Simulation summary

CsKRhCl6 (P312) by r2SCAN+rVV10 -> density-of-states mass of conduction electrons 9.6 mₑ, NC (300 K) 7.5e+20 cm^-3, energy distance to the next-lowest conduction band with the same spin orientation 1.84 eV, hole effective mass mp* 25 mₑ, m*_DOS,h 14 mₑ, effective density of states in the valence band at 300 K 1.3e+21 cm^-3
Cs2RbKI4 (P2/m) by r2SCAN+rVV10 -> density-of-states mass of conduction electrons 0.35 mₑ, NC (300 K) 5.1e+18 cm^-3, splitting between the lowest and second-lowest conduction bands 0.33 eV, hole effective mass mp* 2.6 mₑ, m*_DOS,h 4.5 mₑ, effective density of states in the valence band at 300 K 2.4e+20 cm^-3
Ba2LaCu2NbO8 (I4/mcm) by r2SCAN meta-GGA -> density-of-states mass of conduction electrons 1.7 mₑ, NC (300 K) 5.4e+19 cm^-3, energy distance to the next-lowest conduction band with the same spin orientation 0.02 eV, hole effective mass mp* 0.65 mₑ, m*_DOS,h 3.2 mₑ, effective density of states in the valence band at 300 K 1.4e+20 cm^-3
C6H16N6O6 (P2_1/c) by r2SCAN+rVV10 -> density-of-states mass of conduction electrons 9.2 mₑ, NC (300 K) 6.9e+20 cm^-3, splitting between the lowest and second-lowest conduction bands 0.00 eV, hole effective mass mp* 37 mₑ, m*_DOS,h 20 mₑ, effective density of states in the valence band at 300 K 2.3e+21 cm^-3
Li3La2NpSe6 (C2/m) by r2SCAN+rVV10 -> density-of-states mass of conduction electrons 1.2 mₑ, NC (300 K) 3.3e+19 cm^-3, energy distance to the next-lowest conduction band with the same spin orientation 0.37 eV, hole effective mass mp* 7.2 mₑ, m*_DOS,h 5.1 mₑ, effective density of states in the valence band at 300 K 2.9e+20 cm^-3
TlSr2NdCu2O7 (Pmm2) by r2SCAN meta-GGA -> density-of-states mass of conduction electrons 2.5 mₑ, NC (300 K) 9.8e+19 cm^-3, energy distance to the next-lowest conduction band with the same spin orientation 0.00 eV, hole effective mass mp* 0.58 mₑ, m*_DOS,h 3.1 mₑ, effective density of states in the valence band at 300 K 1.4e+20 cm^-3
LaFeO2(O2) (P-1) by r2SCAN+U -> density-of-states mass of conduction electrons 6.0 mₑ, NC (300 K) 3.7e+20 cm^-3, energy distance to the next-lowest conduction band with the same spin orientation 0.52 eV, hole effective mass mp* 2.8 mₑ, m*_DOS,h 3.3 mₑ, effective density of states in the valence band at 300 K 1.5e+20 cm^-3
SrCaZnF6 (P-31c) by r2SCAN meta-GGA -> density-of-states mass of conduction electrons 0.56 mₑ, NC (300 K) 1.1e+19 cm^-3, splitting between the lowest and second-lowest conduction bands 1.30 eV, hole effective mass mp* 16 mₑ, m*_DOS,h 25 mₑ, effective density of states in the valence band at 300 K 3.2e+21 cm^-3
RbMgBO3 (P213) by r2SCAN meta-GGA -> density-of-states mass of conduction electrons 0.51 mₑ, NC (300 K) 9.1e+18 cm^-3, splitting between the lowest and second-lowest conduction bands 1.62 eV, hole effective mass mp* 6.1 mₑ, m*_DOS,h 20 mₑ, effective density of states in the valence band at 300 K 2.2e+21 cm^-3
In5As3Se3 (Pmm2) by r2SCAN+rVV10 -> density-of-states mass of conduction electrons 0.079 mₑ, NC (300 K) 5.6e+17 cm^-3, splitting between the lowest and second-lowest conduction bands 1.41 eV, hole effective mass mp* 1.0 mₑ, m*_DOS,h 2.1 mₑ, effective density of states in the valence band at 300 K 7.6e+19 cm^-3
KPb2CrBr8 (P2/m) by r2SCAN+U+rVV10 -> density-of-states mass of conduction electrons 9.7 mₑ, NC (300 K) 7.6e+20 cm^-3, energy distance to the next-lowest conduction band with the same spin orientation 0.00 eV, hole effective mass mp* 1.4 mₑ, m*_DOS,h 1.9 mₑ, effective density of states in the valence band at 300 K 6.5e+19 cm^-3
C14H10IN (Cc) by r2SCAN+rVV10 -> density-of-states mass of conduction electrons 6.8 mₑ, NC (300 K) 4.5e+20 cm^-3, splitting between the lowest and second-lowest conduction bands 0.00 eV, hole effective mass mp* 7.4 mₑ, m*_DOS,h 9.5 mₑ, effective density of states in the valence band at 300 K 7.3e+20 cm^-3